At the r²SCAN+rVV10 level, Heusler MnFe$_{2}$Al (No. 225) (remark: not the ground state) shows a net magnetic moment of 1.60 μB per atom. In experiments on MnFe2Al (Fm-3m), the saturation moment per atom is 0.395 μB (L2_1).